Simulation summary

Cd$_{2}$Ba$_{2}$Se$_{3}$SO$_{16}$ [P1] / r²SCAN / heat of formation -1.58 eV/atom
BiBaLi [P6$_{3}$/mmc], (11-20) slab, 12.4 Å film / HSE / ionisation energy 3.50 eV
W2SSeTe2 [P3m1], neutral S-on-Se antisite, 24-atom cell / GW (G₀W₀@HSE06) / calculated maximum bandgap in the neighbourhood of the Fermi energy 0.978 eV / calculated highest occupied to lowest unoccupied eigenvalue gap 0.978 eV
Pb$_{2}$HgBr$_{4}$ [C2/m], (1 1 0) slab, 12.7 Å film / r²SCAN / ionisation energy 6.13 eV
NiCo$_{5}$Mn$_{6}$ [Immm], (0 0 1) slab, 18.0 Å film / GGA-PBEsol / calculated bandgap energy 0.00 eV
Al$_{4}$Co$_{5}$Ti [P4/mmm], (1 0 1) slab, 11.2 Å film / GGA-PBEsol / DOS near E$_{F}$ (about ±0.2 eV) 0.647 states/eV per atom / spin polarisation in the vicinity of the Fermi level -3.61 % / largest atomic spin magnetic moment 1.264 μB
In2Te3 [P-3m1] / rev-vdW-DF2 / calculated bandgap energy 0.00 eV; vs experimental value: In2Te3 (sphalerite, high-temperature, F-43m): band gap 1.0 eV (298 K, approximate)
ordered CoGa$_{0.8}$Al$_{0.2}$ [P4/mmm], (1 1 0) slab, 4.0 Å film / GGA-PBEsol / DOS near E$_{F}$ (about ±0.2 eV) 1.556 states/eV per atom / spin polarisation in the vicinity of the Fermi level -61.27 % / largest atomic spin magnetic moment 0.794 μB
PtZrSe$_{2}$Te$_{2}$ [P3m1], bismuth substituting for selenium (next to 3 Zr), 1 in 8 / rev-vdW-DF2 / DOS near E$_{F}$ (about ±0.4 eV) 0.268 states/eV per atom
Pt$_{3}$TaSe$_{8}$ [P-3m1], chlorine substituting for selenium (site 2 of 4), 1 in 24 / PET-OMat-S (machine-learned potential) (remark: doubtful: it includes the strain energy of another functional's geometry) / substitutional energy 0.11 eV
HfCo3Al2 [P-3m1], neutral Hf-on-Al antisite (next to 3 Al, 8 Co and 3 Hf), 36-atom cell / GGA-PBEsol / DOS near E$_{F}$ (about ±0.4 eV) 0.550 states/eV per atom / spin polarisation in the vicinity of the Fermi level 24.30 % / total spin moment m$_{s}$ of the cell 6.43 μB / largest atomic spin magnetic moment 0.474 μB
ordered Mg$_{0.5}$Cd$_{0.25}$Zn$_{0.25}$Se [Cm], neutral cadmium self-interstitial, 32-atom cell, from the pure elements / LDA (remark: doubtful: it includes the strain energy of another functional's geometry) / defect formation energy 1.76 eV
Pt$_{5}$SrSb [P-1] / WC / DOS near E$_{F}$ (about ±0.4 eV) 0.647 states/eV per atom
In$_{2}$CuNi$_{2}$ [P3m1], (11-20) slab, 6.3 Å film / r2SCAN+rVV10 / calculated bandgap energy 0.00 eV
Mg3Ru2Ga3 [P-62m], Co substituting for Ru, 1 in 6 / SevenNet-0 (machine-learned potential) / substitutional energy 0.58 eV
double perovskite CaHe$_{2}$ZrF$_{6}$, neutral calcium vacancy, 40-atom cell, from the pure elements / GGA-PBEsol (remark: doubtful: the cell's symmetry or starting geometry may have kept it from a lower structure) / defect formation energy 15.37 eV
half-Heusler PdMgSb, (1 1 0) slab, 11.1 Å film / HSE (remark: doubtful: it includes the strain energy of another functional's geometry) / specific surface energy 0.91 J/m²
ordered Cd$_{0.8}$Zn$_{0.2}$S [R3m], (11-20) slab, 8.1 Å film / GGA-PBEsol / ionisation energy 6.02 eV
CdHfTiO5 [Cmc21] / r²SCAN / atomic volume 13.4 A^3/atom
AsP3 [Cm], sheet, 2 layers / r2SCAN+D3(BJ) / calculated direct band gap 1.285 eV
Cu$_{4}$Au [I4/m], (1 1 0) slab, 4.1 Å film / r²SCAN / specific surface energy 1.71 J/m²; vs experimental value: Cu0.8Au0.2 (alloy): mean surface energy 1.16 J/m² (1123 K)
Ti$_{2}$In$_{2}$O$_{7}$ [C2/m], hydrogen substituting for oxygen (2-fold site), 1 in 21 / vdW-DF / calculated maximum bandgap in the neighbourhood of the Fermi energy 3.098 eV / calculated highest occupied to lowest unoccupied eigenvalue gap 0.000 eV
CdBeSSe [P3m1], (11-20) slab, 5.7 Å film / r2SCAN+rVV10 / electron affinity (EA) 3.49 eV
UCs$_{2}$I$_{5}$Br [I4mm] / GGA-PBEsol / magnetization M 0.22 Bohr magnetons per atom
CoSi$_{4}$ [P3$_{1}$21], neutral silicon vacancy (site 2 of 3), 30-atom cell / GGA-PBEsol (remark: doubtful: the average over energy may be far from the value at the Fermi level itself, and can even change the other way) / DOS near E$_{F}$ (about ±0.4 eV) 0.292 states/eV per atom
Pd$_{5}$Pt$_{4}$Ge$_{4}$ [I4/m], (1 0 1) slab, 3.7 Å film / HSE / DOS near E$_{F}$ (about ±0.2 eV) 0.376 states/eV per atom
CrMo$_{2}$W [P4/mmm] / GGA-PBEsol / heat of formation 0.06 eV/atom
CuC$_{4}$N$_{2}$H$_{4}$Cl$_{2}$ [C2/m], two-dimensional (2D) nanosheet, 2 layers / HISS / conduction-band effective mass 4.27 m0
AlMg$_{7}$ [I4/mmm], neutral magnesium self-interstitial, 40-atom cell, Al-rich / GGA-PBEsol (remark: doubtful) / defect formation energy 1.64 eV
ZnTe [P6$_{4}$22], germanium substituting for zinc, 1 in 12 / HSE (remark: doubtful: it includes the strain energy of another functional's geometry) / substitutional energy 1.60 eV
SnLa$_{2}$MgO$_{6}$ [R-3], hafnium substituting for lanthanum, 1 in 6 / PET-OMat-S (machine-learned potential) / substitutional energy 1.36 eV
Y2ScGa3O9 [P63] / r²SCAN (remark: doubtful) / direction-averaged hole mass m$_{h}$ (harmonic mean) 2.917 m0